r2SCAN+rVV10 run on VO4Cl [#36] finished: volume = 14 Å³/atom
DFT (r2SCAN) run on YTh3 [R-3m] finished: volume = 32 Å³/atom
DFT (r2SCAN) run on BPN2 [#4] finished: volume = 9 Å³/atom
DFT (r2SCAN) run on AgTh2Si3 [#44] finished: volume = 21 Å³/atom